{"compound": "Sm2Ti2O5S2", "space_group": "I4/mmm", "system": "Nb on Ti's site, in the growth that favours it most", "method": "r2SCAN with HSE06 band edges", "remark": "further charges may be stable", "formation energy with Fermi level at valence band top (charge +1) [eV]": -1.38, "formation energy with Fermi level at valence band top (charge 0) [eV]": 0.58}
{"compound": "CsF6Sb", "space_group": "No. 148", "system": "Si replacing Sb (SiSb), at the allowed chemical potentials that minimize its formation energy", "method": "r2SCAN with HSE06 band edges", "formation energy with Fermi level in mid gap [eV]": 0.08}
{"compound": "Cl4Cs2I2Re", "space_group": "No. 139", "method": "r2SCAN+rVV10", "Neel temperature [K]": 42, "mean field temperature [K]": 56, "magnon bandwidth [meV]": 9.9, "fastest magnon speed [km/s]": 7.4, "slowest magnon speed [km/s]": 5.8}
{"compound": "BaNiO2", "space_group": "No. 63", "system": "O vacancy (VO)", "method": "hybrid DFT (HSE06)", "transition level above valence band (+1/0) [eV]": 0.98, "transition level below conduction band (+1/0) [eV]": 1.70, "transition level above valence band (0/-1) [eV]": 1.95, "transition level below conduction band (0/-1) [eV]": 0.73}